Calculated properties

crystal & symmetry & case & method & remark & result \\
\hline
Pb$_{2}$Pd$_{2}$Nd & I4/mmm & - & mBEEF & not the ground state & V/N 24.9 Å^3/atom \\
CdHgZn2Te4 & Pm & -1.2% biaxial strain in the (001) plane & Stillinger-Weber (force field) & - & strain-induced change in total energy 2.179 meV per atom; half-trace of the in-plane stress tensor (compression negative) -0.947 GPa \\
Mg$_{3}$Cd$_{3}$S$_{4}$Se$_{2}$ & P3m1 & +3% biaxial strain in the (0001) plane & PBEsol & - & calculated minimum direct band gap 1.397 eV \\
TaVCo$_{6}$ & Pmm2 & - & MACE-MPA-0 (machine-learned potential) & - & Hill shear modulus 85.61 GPa; isotropic Young's modulus in the Voigt–Reuss–Hill (VRH) scheme 226.7 GPa; Poisson's ratio (Hill) 0.324; longitudinal acoustic velocity (polycrystalline average) 5.629 km/s; transverse acoustic velocity v$_{T}$ in polycrystalline form 2.871 km/s; θ$_{D}$ from elastic constants 421.9 K \\